First-principles data

Crystal; Symmetry; Case; Functional; Remark; Result
Cd2HgS3; P3m1; (11-20) surface, 4.1 Å film; PBEsol+D3(BJ); -; γ_surf 0.59 J/m^2
rutile SnO2; P42/mnm; Cu substituting for Sn, 1 in 8; r2SCAN+rVV10; -; substitution energy 6.24 eV
BaSn2Te3; P-3m1; -; PET-OMat-S (machine-learned potential); -; incompressibility 35 GPa
YCuAs2; I4/mmm; (100) surface, 9.6 Å film; HSE06 hybrid DFT; doubtful: it includes the strain energy of another functional's geometry; γ_surf 1.29 J/m^2
CdSn5Te6; C2/m; -; r2SCAN meta-GGA; -; average bond length from Te to its 6 closest atoms 3.161 Å
Rh3GeBi2; Cm; Pb substituting for Bi, 1 in 12; HSE06 hybrid DFT; -; electronic density of states near the Fermi level (within about 0.4 eV) 0.403 states/eV per atom
YbPt2B; P6_222; neutral point defect Vac(Yb), 36-atom supercell, referenced to the pure elements; GGA-PBEsol; -; formation enthalpy 4.35 eV
Co8Fe4Si3Ge; P4/mmm; -; r2SCAN meta-GGA; -; "mass density 7.943 g/cc; average nearest-neighbor distance ⟨d_NN⟩ 2.420 Å; unit cell dimension a 5.607 Å; c 5.664 Å; average bond length from Si to its 8 closest atoms 2.409 Å; average bond length from Ge to its 8 closest atoms 2.452 Å"
YTaN2O; Pmc21; (010) surface, 18.4 Å film; AM05; doubtful: it includes the strain energy of another functional's geometry; γ_surf 0.89 J/m^2
Ta2Au; Fmmm; (100) surface, 9.1 Å thick film; GGA-PBEsol; -; electronic density of states near the Fermi level (within about 0.2 eV) 0.991 states/eV per atom
Al5NP4; I-4; neutral point defect N(P), 30-atom simulation cell; HSE06 hybrid DFT; -; "calculated maximum gap around the Fermi energy 2.175 eV; calculated E_LUMO − E_HOMO 2.175 eV"
K3TaSeTe3; R3m; neutral point defect Ta(Te), 32-atom simulation cell; GGA-PBEsol; -; "total magnetization of the cell 3 μ_B; maximum local spin moment 1.013 μ_B"